We ran r2SCAN on tetragonal InRh2Ti in P4/mmm, #123 and found that its interband ε2 (3 eV) is 20 and its interband ε2 (5 eV) is 10.
We ran r2SCAN on trigonal AgCu2Sb2Sr in P-3m1, #164 and found that its resistivity times mean free path along worst axis is 44.0 ×10⁻¹⁶ Ω m².
We ran r2SCAN on cubic Ac4O19Tc6 in I23, #197 and found that its calculated band gap is 0.00 eV.
We ran r2SCAN on SrCoSn2 in Cmcm and found that its bulk modulus is 52 GPa.